DFT results

trigonal As1 In1 Te2 Zn2 in No. 156, point defect Vac_Te⁰, Te-rich conditions by DFT (r2SCAN) -> formation energy E_f 3.2 eV
Mg6GeO8 in Fm-3m by hybrid DFT (HSE06) -> calculated minimum direct band gap 6.18 eV, calculated band gap with SOC 6.17 eV
orthorhombic Al1 Br4 Cs1 in No. 62 by r2SCAN+rVV10 -> ΔEf -1.6 eV/atom
rhombohedral Ca1 Mn1 O3 in No. 148, point defect Vac_O⁰ by DFT (r2SCAN) -> total magnetic moment change ΔM upon vacancy formation 0.00 μ_B